DFT results

Task: estimate the DD-RSH-CAM result for AlSeH in P1.
Answer: calculated band gap 3.26 eV

Task: estimate the rVV10 result for In2Ga2Te3Se3 in Cm.
Answer: shear modulus (Hill average) 12.65 GPa, Young's modulus (Hill average) 33.40 GPa, highest zone-centre vibration of the computed cell 230.3 cm⁻¹, energy of mixing from InGaSe3 and InGaTe3 in the Cmc21 structure 23.42 meV/atom and Poisson's ratio (Hill average) 0.320